DFT results

compound	symmetry	functional	remark	energy relative to the composition-weighted average of In3P2As and Al3P2As in their Cm forms [meV per atom]
Al5InP4As2	Cm	PBE+D3(BJ)+SOC	doubtful: it includes the strain energy of another functional's geometry	14.02